Computed values

Compound, Space group, System, Method, Remark, Surface energy [J/m2]
TiMnCo4Zn2, P4/mmm, (103) surface, DFT (PBEsol), -, 2.6
LaFe6Pt2InSb24, R-3, "(11-20) surface, no spin", DFT (r2SCAN), may be polar, 1.0
Sr2GaNbO6, Fm-3m, (110) surface, DFT (r2SCAN), -, 1.4
Ti3Pt3GaGeSi, Cm, (011) surface, DFT (r2SCAN), -, 1.7
rhombohedral Rh1 Ru3 Sb9 Te3(11-20) surface, No. 146, -, DFT (r2SCAN), -, 0.9
ε-Bi2O3, Pccn, (100) surface, DFT (r2SCAN), -, 0.2
rhombohedral Ca1 Cd1 Cu20 Mg3 Zn15(11-20) surface, No. 160, -, DFT (r2SCAN), -, 1.1
triclinic Se5 Te1(1 1 -1) surface, No. 1, -, r2SCAN+rVV10, -, 0.2
orthorhombic NOF3 (nitrogen oxide trifluoride), No. 62, (1 0 0) surface, r2SCAN+rVV10, -, 0.1
Fe7Ga5Al19, R3, "(3-1-21) surface, no spin", DFT (r2SCAN), perhaps lowered by a distortion, 1.6
NaSr6Mg23, Fm-3m, (210) surface, DFT (r2SCAN), -, 0.6
orthorhombic Ag1 Al4 K2 O8 Rb1(0 0 1) surface, No. 19, -, r2SCAN+rVV10, -, 1.4
tetragonal Al1 Ca1 O6 Sb1 Zn1(1 1 2) surface, No. 86, -, DFT (r2SCAN), may be polar, 1.7
C15 ZrV2(1 1 0) surface, No. 227, -, DFT (PBEsol), -, 2.3
monoclinic Cl6 Na1 V1(0 1 0) surface, No. 15, -, r2SCAN+rVV10, perhaps lowered by a distortion, 0.2
Y2Au6Cd, I4/mmm, (114) surface, DFT (PBEsol), -, 1.1